Calculated properties

When MoO2Cl2 adsorbed on a full inhibitor layer of acetylacetone (enol) (bound by Hacac + OH* → C5H7O2* + H2O; 3.0 per nm²) on hydroxylated monoclinic ZrO2(-111), with 4.5 bridging OH per nm² (1.33 nm² cell) is calculated with r²SCAN+rVV10 (remark: not checked against measurements), the molecular adsorption energy (negative if bound) is -0.87 eV.

We ran r²SCAN-D4//ωB97X-D3(BJ) on the gas-phase dissociative ionization e⁻ + Bi(OMe)3 → Bi(OMe)2⁺ + OCH3 + 2 e⁻ (remark: not checked against measurements) and found that its thermochemical threshold energy at 0 K is 9.70 eV.

We ran r²SCAN on HSE06 geometries on the Mg–vacancy complex (Mg_In–Va_In) in c-In2O3 (charge -1, spin 1/2, on the In site with 6 O at a mean 2.18 Å and the In site with 6 O at a mean 2.19 Å, about C1 symmetry, nucleus: O with 1 O at 1.31 Å and 1 In at 2.47 Å, with the most spin) (remark: the sign means little, as η is near 1) and found that its quadrupole coupling eQVzz/h of ¹⁷O is 14.5 MHz.

When gaseous [AlMe2(OMe)]2 is calculated with PBE0-D3(BJ), the Al-C distance (centre to ligand) is 1.956 Å, the Al-O distance (centre to ligand) is 1.853 Å, the intrinsic atomic orbital charge on the central Al is 1.23 e, the Bader charge on the central Al is 2.41 e and the distance between the two central atoms is 2.815 Å.

When a Si atom (bonded to 2 H, and to Ti of the surface) of intact adsorbed SiH2I2 on clean TiN(100) surface (adsorption density 0.86 nm⁻²) is calculated with r²SCAN ΔSCF on r²SCAN+rVV10 geometries (remark: not checked against measurements; partly dissociated, with a bond stretched by over 18%), the core-level Si 2p3/2 binding-energy shift (relative to Si bonded to 2 H and 2 I in gaseous SiH2I2, after adding the adsorbate-free surface's work function) is -5.55 eV, the initial-state part of the Si 2p3/2 shift (relative to Si bonded to 2 H and 2 I in gaseous SiH2I2, after adding the adsorbate-free surface's work function) is -3.35 eV and the final-state (screening) part of the Si 2p3/2 shift (relative to Si bonded to 2 H and 2 I in gaseous SiH2I2, after adding the adsorbate-free surface's work function) is -2.20 eV.

We ran rev-vdW-DF2 on the band of the rock of CH3 bonded to N (mixed with the rock of CH3 bonded to C; rock of CH2 bonded to C and N; the higher in wavenumber of 2 such; 3 modes per cell) at the reacting site after the step Hf(NEtMe)4 → Hf(NEtMe)3* + NEtMe* on p(2×2) buckled-dimer reconstruction of clean Si(100) (computational cell 1.2 nm² in area) (remark: the product may have lower forms) and found that its harmonic wavenumber (intensity-weighted mean) is 1186 cm-1.

When the C–vacancy complex (C_S–Va_S) in 2H-MoS2 (2H polytype, at the measured lattice, charge -2, C3v symmetry, local vibrational mode: the highest of 2, 2-fold degenerate) is calculated with RPBE, the harmonic wavenumber is 696 cm-1.

We ran a collision-limit estimate on r²SCAN-D4//PBE0-D3(BJ) on the gas-phase reaction YCp2(NiPr2) → YCp2 + NiPr2 (remark: not checked against measurements) and found that its log10 of an upper bound on the high-pressure rate constant in s⁻¹ (200 °C) is -15.7, its log10 of an upper bound on the high-pressure rate constant in s⁻¹ (300 °C) is -9.3 and its log10 of an upper bound on the high-pressure rate constant in s⁻¹ (400 °C) is -4.9.